Calculated properties

Rh5Ir3 (Pmm2) by DFT-r2SCAN -> ε$_{2}$^inter(0.5 eV) 148, ε$_{2}$^inter(0.75 eV) 77, ε$_{2}$^inter(1 eV) 54, ε$_{2}$^inter(1.25 eV) 48, ε$_{2}$^inter(1.5 eV) 47, ε$_{2}$^inter(2 eV) 35